Calculated properties

According to r2SCAN, columbium (space group Im-3m) ((110)[001] shear loading, all other σij = 0) (remark: the structure may change to another form before the highest stress; past the first instability in r2SCAN) has a Nb–Nb distance for the most elongated Nb–Nb neighbor pair under 35% shear strain of 3.468 Å, a Nb–Nb distance for the most elongated Nb–Nb neighbor pair under 38.5% shear strain of 3.545 Å, a Nb–Nb distance for the most elongated Nb–Nb neighbor pair under 40.2% shear strain of 3.584 Å and a Nb–Nb distance for the most elongated Nb–Nb neighbor pair under 42% shear strain of 3.624 Å.